First-principles data

Q: What does r²SCAN give for silver tantalate in No. 12 (remark: doubtful: two programs disagree under PBEsol)?
A: The β (conventional cell) is 94.07 deg.